First-principles data

Ti₄NiZn(110) slab (P4/mmm, No. 123), t_film = 8.4 Å by DFT-HSE06 (remark: doubtful: the cells may be in different spin or electronic states, so their differences needn't come from the stated change) -> magnetic moment 0.44 μB/atom